First-principles data

With r2SCAN, we obtain for an O atom (bonded to 1 In, 1 Ga and 2 Zn; to 1 Ga and 2 Zn without the defect; 2.89 Å from the defect) at interstitial H (charge -1; as H on metal; nearest metals Zn at 1.7 Å, Ga at 1.8 Å, Zn at 2.7 Å, Ga at 2.9 Å and Zn at 3.0 Å) in InGaZnO4 in the amorphous state (remark: not checked against measurements; a learned potential made the glass; usually not the lowest form at this charge; without the cell's charged background, about 0.2 eV higher per unit of positive charge; with the core hole its sign may differ) an initial-state chemical shift of the O 1s binding energy from its mean in the defect-free film of 0.36 eV and an initial-state O 1s core-level binding energy shift relative to the same atom in the defect-free structure of -0.07 eV.